compound & system & functional & remark & result \\
\hline
amorphous mixed oxide of indium, gallium and zinc in the atomic proportions 1:3:2 & Ga atom (neighbours O at 1.81, 1.82 and 1.86 Å; H at 1.67 Å; nearest metal Zn at 2.85 Å; 1.67 Å from the defect) at an O vacancy holding one H (charge +1; as H on metal; the missing O was bonded to 2 Ga and 1 Zn; nearest metals Ga at 1.8 Å, Ga at 1.9 Å, Zn at 2.2 Å, Ga at 2.9 Å and Zn at 3.4 Å) & r²SCAN & not checked against measurements; a learned potential made the glass; without the cell's charged background, about 0.2 eV higher per unit of positive charge; with the core hole its sign may differ & Ga 1s BE shift (initial state only) vs. mean Ga BE of the defect-free film 0.81 eV; initial-state Ga 1s core-level binding energy shift relative to the same atom in the defect-free structure 0.62 eV \\
amorphous In-Ga oxide (In:Ga = 2:1) & Ga atom (bonded to 4 O; 2.94 Å from the defect) at interstitial H (charge -1; as a hydroxyl; nearest metals Ga at 2.5 Å, In at 2.5 Å, In at 2.9 Å, In at 2.9 Å and Ga at 2.9 Å) & r²SCAN & not checked against measurements; a learned potential made the glass; metals trap two of the electrons, and in HSE06 such forms are almost never as stable as charge +1; includes a lasting rearrangement of the glass; without the cell's charged background, about 0.2 eV higher per unit of positive charge; with the core hole its sign may differ & Ga 1s BE shift (initial state only) vs. mean Ga BE of the defect-free film 0.08 eV; initial-state Ga 1s core-level binding energy shift relative to the same atom in the defect-free structure 0.17 eV \\
amorphous Ga₂O₃ (a-Ga₂O₃) & Ga atom (bonded to 4 O; 3.36 Å from the defect) at an O vacancy (charge +2; the missing O was bonded to 4 Ga; nearest metals Ga at 2.1 Å, Ga at 2.2 Å, Ga at 2.3 Å, Ga at 2.5 Å and Ga at 3.4 Å) & r²SCAN & not checked against measurements; a learned potential made the glass; without the cell's charged background, about 0.2 eV higher per unit of positive charge; with the core hole its sign may differ & Ga 1s BE shift (initial state only) vs. mean Ga BE of the defect-free film 0.26 eV; initial-state Ga 1s core-level binding energy shift relative to the same atom in the defect-free structure 0.12 eV \\
amorphous In-Ga oxide (In:Ga = 1:2) & Ga atom (bonded to 4 O; 2.89 Å from the defect) at interstitial H (charge -1; as H on metal; nearest metals Ga at 1.6 Å, Ga at 2.0 Å, Ga at 2.9 Å, Ga at 3.0 Å and In at 3.1 Å) & r²SCAN & not checked against measurements; a learned potential made the glass; usually not the lowest form at this charge; without the cell's charged background, about 0.2 eV higher per unit of positive charge; with the core hole its sign may differ & Ga 1s BE shift (initial state only) vs. mean Ga BE of the defect-free film -0.08 eV; initial-state Ga 1s core-level binding energy shift relative to the same atom in the defect-free structure -0.14 eV \\
a-Ga-Zn-O (cation ratio Ga:Zn = 1:1) & Ga atom (bonded to 4 O; 3.92 Å from the defect) at an O vacancy with one H 2.5 Å away (charge -1; as H on metal; the missing O was bonded to 1 Ga and 2 Zn; the metals nearest to the vacant site are Ga at 1.6 Å, Zn at 1.7 Å, Zn at 2.2 Å, Ga at 2.9 Å and Ga at 3.3 Å) & r²SCAN & not checked against measurements; a learned potential made the glass; metals trap two of the electrons; without the cell's charged background, about 0.2 eV higher per unit of positive charge; with the core hole its sign may differ & Ga 1s BE shift (initial state only) vs. mean Ga BE of the defect-free film -0.33 eV; initial-state Ga 1s core-level binding energy shift relative to the same atom in the defect-free structure -0.12 eV \\
amorphous In-Ga-Zn oxide (In:Ga:Zn = 3:2:1) & Ga atom (bonded to 5 O; 3.42 Å from the defect) at interstitial H (charge +1; as a hydroxyl; nearest metals Zn at 2.4 Å, In at 2.6 Å, Zn at 2.8 Å, Ga at 3.2 Å and Ga at 3.4 Å) & r²SCAN & not checked against measurements; a learned potential made the glass; without the cell's charged background, about 0.2 eV higher per unit of positive charge; with the core hole its sign may differ & Ga 1s BE shift (initial state only) vs. mean Ga BE of the defect-free film 0.20 eV; initial-state Ga 1s core-level binding energy shift relative to the same atom in the defect-free structure 0.09 eV \\
amorphous mixed oxide of indium, gallium and zinc in the atomic proportions 1:4:1 & Ga atom (neighbours O at 1.84, 1.88, 1.94 and 1.94 Å; nearest metal Ga at 3.17 Å; 1.95 Å from the defect) at an O vacancy (charge +2; the missing O was bonded to 2 Ga and 2 Zn; nearest metals Ga at 2.0 Å, Zn at 2.4 Å, Ga at 2.8 Å, Zn at 2.9 Å and Zn at 3.3 Å) & r²SCAN & not checked against measurements; a learned potential made the glass; without the cell's charged background, about 0.2 eV higher per unit of positive charge; with the core hole its sign may differ & Ga 1s BE shift (initial state only) vs. mean Ga BE of the defect-free film 0.82 eV; initial-state Ga 1s core-level binding energy shift relative to the same atom in the defect-free structure 0.46 eV \\
amorphous mixed oxide of indium, gallium and zinc in the atomic proportions 2:3:1 & Ga atom (bonded to 5 O; 3.31 Å from the defect) at interstitial H (charge +1; as a hydroxyl; nearest metals Ga at 2.3 Å, Ga at 2.5 Å, Ga at 2.5 Å, Ga at 2.9 Å and Zn at 3.0 Å) & r²SCAN & not checked against measurements; a learned potential made the glass; includes a lasting rearrangement of the glass; without the cell's charged background, about 0.2 eV higher per unit of positive charge; with the core hole its sign may differ & Ga 1s BE shift (initial state only) vs. mean Ga BE of the defect-free film 0.03 eV; initial-state Ga 1s core-level binding energy shift relative to the same atom in the defect-free structure 0.11 eV \\
a-Ga-Zn-O (cation ratio Ga:Zn = 5:1) & Ga atom (bonded to 5 O; 3.69 Å from the defect) at an O vacancy (charge +2; the missing O was bonded to 3 Ga; nearest metals Ga at 1.9 Å, Ga at 2.2 Å, Ga at 2.3 Å, Ga at 3.0 Å and Ga at 3.5 Å) & r²SCAN & not checked against measurements; a learned potential made the glass; without the cell's charged background, about 0.2 eV higher per unit of positive charge; with the core hole its sign may differ & Ga 1s BE shift (initial state only) vs. mean Ga BE of the defect-free film -0.03 eV; initial-state Ga 1s core-level binding energy shift relative to the same atom in the defect-free structure 0.03 eV \\
amorphous In-Ga oxide (In:Ga = 1:1) & Ga atom (neighbours O at 1.86, 1.92, 1.94, 2.04, 2.10 and 2.21 Å; nearest metal Ga at 2.75 Å), defect-free, quenched sample 6 & r²SCAN & not checked against measurements; a learned potential made the glass & Ga 1s BE shift (initial state only) vs. mean Ga BE of the defect-free film -0.28 eV \\
amorphous In-Ga-Zn oxide (In:Ga:Zn = 5:1:6) & Ga atom (bonded to 4 O; 3.82 Å from the defect) at interstitial H (charge -1; as H on metal; nearest metals Zn at 1.6 Å, Zn at 1.9 Å, In at 2.0 Å, Zn at 2.2 Å and In at 3.4 Å) & r²SCAN & not checked against measurements; a learned potential made the glass; usually not the lowest form at this charge; without the cell's charged background, about 0.2 eV higher per unit of positive charge; with the core hole its sign may differ & Ga 1s BE shift (initial state only) vs. mean Ga BE of the defect-free film -0.02 eV; initial-state Ga 1s core-level binding energy shift relative to the same atom in the defect-free structure 0.07 eV \\
amorphous InGaZnO4 (cooled at 3 K/ps) & Ga atom (bonded to 4 O; 3.92 Å from the defect) at interstitial H (charge -1; as a hydroxyl; nearest metals Zn at 2.5 Å, In at 2.5 Å, Zn at 2.5 Å, In at 2.6 Å and Zn at 2.6 Å) & r²SCAN & not checked against measurements; a learned potential made the glass; it may ionize in a larger cell; metals trap two of the electrons, and in HSE06 such forms are almost never as stable as charge +1; includes a lasting rearrangement of the glass; without the cell's charged background, about 0.2 eV higher per unit of positive charge; with the core hole its sign may differ & Ga 1s BE shift (initial state only) vs. mean Ga BE of the defect-free film -0.11 eV; initial-state Ga 1s core-level binding energy shift relative to the same atom in the defect-free structure -0.21 eV \\
a-In-Ga-O (cation ratio In:Ga = 1:5) & Ga atom (bonded to 4 O; 3.38 Å from the defect) at an O vacancy (charge +2; the missing O was bonded to 1 In and 2 Ga; nearest metals Ga at 2.4 Å, Ga at 2.6 Å, In at 2.6 Å, In at 3.0 Å and Ga at 3.1 Å) & r²SCAN & not checked against measurements; a learned potential made the glass; includes a lasting rearrangement of the glass; without the cell's charged background, about 0.2 eV higher per unit of positive charge; with the core hole its sign may differ & Ga 1s BE shift (initial state only) vs. mean Ga BE of the defect-free film -0.01 eV; initial-state Ga 1s core-level binding energy shift relative to the same atom in the defect-free structure -0.10 eV \\
amorphous Ga-Zn oxide (Ga:Zn = 2:1) & Ga atom (bonded to 4 O; 3.55 Å from the defect) at an O vacancy (charge +2; the missing O was bonded to 2 Ga and 1 Zn; nearest metals Ga at 1.9 Å, Ga at 2.2 Å, Zn at 2.5 Å, Ga at 3.4 Å and Ga at 3.5 Å) & r²SCAN & not checked against measurements; a learned potential made the glass; without the cell's charged background, about 0.2 eV higher per unit of positive charge; with the core hole its sign may differ & Ga 1s BE shift (initial state only) vs. mean Ga BE of the defect-free film -0.08 eV; initial-state Ga 1s core-level binding energy shift relative to the same atom in the defect-free structure -0.03 eV \\
a-In-Ga-O (cation ratio In:Ga = 3:1) & Ga atom (neighbours O at 1.89, 1.89, 1.91 and 1.99 Å; H at 1.86 Å; nearest metal In at 3.10 Å; 1.86 Å from the defect) at an O vacancy holding two H (charge +2; as one H on metal and a hydroxyl; the missing O was bonded to 3 In and 1 Ga; nearest metals Ga at 2.0 Å, In at 2.1 Å, In at 2.2 Å, In at 2.4 Å and In at 3.6 Å) & r²SCAN & not checked against measurements; a learned potential made the glass; without the cell's charged background, about 0.2 eV higher per unit of positive charge; with the core hole its sign may differ & Ga 1s BE shift (initial state only) vs. mean Ga BE of the defect-free film 0.52 eV; initial-state Ga 1s core-level binding energy shift relative to the same atom in the defect-free structure 0.35 eV \\
a-Ga-Zn-O (cation ratio Ga:Zn = 1:5) & Ga atom (with a share of the trapped electrons; neighbours O at 1.89, 1.90 and 1.91 Å; nearest metal Zn at 2.59 Å; 1.6 Å from the defect) at an O vacancy with one H 2.5 Å away (charge -1; as H on metal; the missing O was bonded to 1 Ga and 3 Zn; the metals nearest to the vacant site are Ga at 1.6 Å, Zn at 1.6 Å, Zn at 1.7 Å, Zn at 2.5 Å and Ga at 3.2 Å) & r²SCAN & not checked against measurements; a learned potential made the glass; metals trap two of the electrons, and in HSE06 such forms are almost never as stable as charge +1; without the cell's charged background, about 0.2 eV higher per unit of positive charge; with the core hole its sign may differ & Ga 1s BE shift (initial state only) vs. mean Ga BE of the defect-free film 0.32 eV; initial-state Ga 1s core-level binding energy shift relative to the same atom in the defect-free structure 0.08 eV \\
amorphous mixed oxide of indium, gallium and zinc in the atomic proportions 4:1:1 & Ga atom (bonded to 4 O; 3.40 Å from the defect) at an O vacancy holding one H (charge -1; as H on metal; the missing O was bonded to 2 In, 1 Ga and 1 Zn; nearest metals In at 1.7 Å, Ga at 1.8 Å, Zn at 2.3 Å, In at 2.5 Å and Zn at 3.8 Å) & r²SCAN & not checked against measurements; a learned potential made the glass; metals trap two of the electrons, and in HSE06 such forms are almost never as stable as charge +1; without the cell's charged background, about 0.2 eV higher per unit of positive charge; with the core hole its sign may differ & Ga 1s BE shift (initial state only) vs. mean Ga BE of the defect-free film -0.06 eV; initial-state Ga 1s core-level binding energy shift relative to the same atom in the defect-free structure 0.03 eV \\
amorphous In-Ga-Zn oxide (In:Ga:Zn = 1:2:1) & Ga atom (bonded to 4 O; 2.46 Å from the defect) at interstitial H (charge +1; as a hydroxyl; nearest metals Ga at 2.4 Å, Ga at 2.5 Å, In at 2.6 Å, Ga at 2.7 Å and In at 3.0 Å) & r²SCAN & not checked against measurements; a learned potential made the glass; without the cell's charged background, about 0.2 eV higher per unit of positive charge; with the core hole its sign may differ & Ga 1s BE shift (initial state only) vs. mean Ga BE of the defect-free film 0.02 eV; initial-state Ga 1s core-level binding energy shift relative to the same atom in the defect-free structure 0.11 eV \\
amorphous In-Ga-Zn oxide (In:Ga:Zn = 1:3:6) & Ga atom (bonded to 4 O; 2.63 Å from the defect) at interstitial H (charge -1; as a hydroxyl; nearest metals Zn at 2.4 Å, Zn at 2.4 Å, Ga at 2.6 Å, In at 2.7 Å and Ga at 3.0 Å) & r²SCAN & not checked against measurements; a learned potential made the glass; metals trap two of the electrons, and in HSE06 such forms are almost never as stable as charge +1; includes a lasting rearrangement of the glass; without the cell's charged background, about 0.2 eV higher per unit of positive charge; with the core hole its sign may differ & Ga 1s BE shift (initial state only) vs. mean Ga BE of the defect-free film -0.17 eV; initial-state Ga 1s core-level binding energy shift relative to the same atom in the defect-free structure -0.28 eV \\
amorphous mixed oxide of indium, gallium and zinc in the atomic proportions 2:1:1 & Ga atom (with a share of the trapped electrons; neighbours O at 1.88, 1.91 and 2.06 Å; nearest metal In at 2.65 Å; 1.59 Å from the defect) at an O vacancy with one H 2.9 Å away (charge -1; as H on metal; the missing O was bonded to 2 In, 1 Ga and 1 Zn; the metals nearest to the vacant site are Ga at 1.6 Å, In at 1.9 Å, Zn at 2.3 Å, In at 2.3 Å and Zn at 3.0 Å) & r²SCAN & not checked against measurements; a learned potential made the glass; it may ionize in a larger cell; metals trap two of the electrons, and in HSE06 such forms are almost never as stable as charge +1; without the cell's charged background, about 0.2 eV higher per unit of positive charge; with the core hole its sign may differ & Ga 1s BE shift (initial state only) vs. mean Ga BE of the defect-free film 0.20 eV; initial-state Ga 1s core-level binding energy shift relative to the same atom in the defect-free structure -0.13 eV \\
amorphous mixed oxide of indium, gallium and zinc in the atomic proportions 2:1:2 & Ga atom (bonded to 4 O; 2.35 Å from the defect) at an O vacancy holding two H (charge +2; as one H on metal and a hydroxyl; the missing O was bonded to 1 In, 1 Ga and 1 Zn; nearest metals Ga at 1.7 Å, In at 2.3 Å, Zn at 2.4 Å, In at 3.3 Å and Zn at 3.4 Å) & r²SCAN & not checked against measurements; a learned potential made the glass; without the cell's charged background, about 0.2 eV higher per unit of positive charge; with the core hole its sign may differ & Ga 1s BE shift (initial state only) vs. mean Ga BE of the defect-free film 0.35 eV; initial-state Ga 1s core-level binding energy shift relative to the same atom in the defect-free structure 0.41 eV \\
amorphous mixed oxide of indium, gallium and zinc in the atomic proportions 5:1:3 & Ga atom (bonded to 4 O; 3.62 Å from the defect) at an O vacancy (charge 0; the missing O was bonded to 3 In and 1 Zn; nearest metals Zn at 1.7 Å, In at 2.0 Å, In at 2.2 Å, In at 2.8 Å and Zn at 3.0 Å) & r²SCAN & not checked against measurements; a learned potential made the glass; it may ionize in a larger cell; with the core hole its sign may differ & Ga 1s BE shift (initial state only) vs. mean Ga BE of the defect-free film 0.18 eV; initial-state Ga 1s core-level binding energy shift relative to the same atom in the defect-free structure -0.12 eV \\